Simulation summary

crystal	space group	functional	CBM effective mass [m_0]
In(NH3)3Cl3	P-1	r2SCAN+rVV10	0.51